Compound & Case & Method & ¹⁴N A-tensor eigenvalue of smallest magnitude [MHz] & ¹⁴N A-tensor eigenvalue of intermediate magnitude [MHz] & ¹⁴N HFC tensor principal value of greatest magnitude [MHz] & Part of the ¹⁴N hyperfine constant a_iso due to core-electron spin polarization [MHz] \\
\hline
c-BN & C substitutional on B next to a vacancy on the B sublattice, charge +1, spin 3/2, about Cs symmetry, nucleus: N with 3 B at 1.53 Å, with the most spin & HSE06 & 3.59 & 3.59 & 40.0 & -12.2 \\